{"formula": "gas-phase dissociative ionization e⁻ + NtBu → (CH3)2CN⁺ (rearranged) + CH3 + 2 e⁻", "case": "parent molecule: tert-butylnitrene", "xc": "CCSD(T)//ωB97X-D3(BJ)", "remark": "not checked against measurements", "thermochemical threshold energy at 0 K [eV]": 7.00}
{"formula": "gas-phase dissociative ionization e⁻ + AsH2(vinyl) → AsH2⁺ + C2H3 + 2 e⁻", "xc": "r²SCAN-D4//ωB97X-D3(BJ)", "remark": "not checked against measurements", "thermochemical threshold energy at 0 K [eV]": 12.48}
{"formula": "gas-phase DEA reaction RuBr(CO)₄ + e⁻ → Ru(CO)₄ + Br⁻", "xc": "r²SCAN-D4//ωB97X-D3(BJ)", "remark": "not checked against measurements", "thermochemical threshold energy at 0 K [eV]": -0.86}
{"formula": "gas-phase ion-pair formation e⁻ + Si(NH2)(OMe)2 → Si(OMe)2⁺ + NH2⁻ + e⁻", "xc": "ωB97M-V//ωB97X-D3(BJ)", "remark": "not checked against measurements", "thermochemical threshold energy at 0 K [eV]": 10.22}